We ran HSEsol on hexagonal close-packed Re and found that its elastic stiffness constant C33 is 788 GPa, its elastic stiffness constant C44 is 161 GPa and its elastic stiffness constant C66 is 220 GPa. In experiments on Re (P63/mmc), the C33 is 717 GPa (hexagonal, single crystal, 293 K, ultrasonic), the C44 is 160.6 GPa (hexagonal, single crystal, 298 K) and the C66 is 171.4 GPa (hexagonal, single crystal, 298 K).

When PrRu4P12 in Im-3 is calculated with r2SCAN+D4, the elastic stiffness constant C33 is 326 GPa, the elastic stiffness constant C44 is 114 GPa and the elastic stiffness constant C66 is 114 GPa.

We ran r2SCAN+rVV10 on half-Heusler TiNiSn and found that its elastic stiffness constant C33 is 254 GPa, its elastic stiffness constant C44 is 74.4 GPa and its elastic stiffness constant C66 is 74.4 GPa.

We ran BEEF-vdW on stibnite Sb2S3 in Pnma and found that its elastic stiffness constant C33 is 27.4 GPa, its elastic stiffness constant C44 is 21.3 GPa and its elastic stiffness constant C66 is 2.8 GPa.

When CsH2PO4 in P21/m is calculated with vdW-DF3-opt2, the elastic stiffness constant C33 is 41.9 GPa, the elastic stiffness constant C44 is 10.4 GPa and the elastic stiffness constant C66 is 10.4 GPa.

When LiN3 in C2/m is calculated with r2SCAN+rVV10, the elastic stiffness constant C33 is 157 GPa, the elastic stiffness constant C44 is 4.8 GPa and the elastic stiffness constant C66 is 24.9 GPa.

When ceria (CeO2) is calculated with r2SCAN+rVV10, the elastic stiffness constant C33 is 370 GPa, the elastic stiffness constant C44 is 58.5 GPa and the elastic stiffness constant C66 is 58.5 GPa. Measurements on it find a C44 of 60 GPa (fluorite, single crystal, 298 K).

We ran vdW-DF2 on Rh and found that its elastic stiffness constant C33 is 304 GPa, its elastic stiffness constant C44 is 130 GPa and its elastic stiffness constant C66 is 130 GPa. In experiments on Rh (Fm-3m), the C44 is 184 GPa (fcc, 300 K).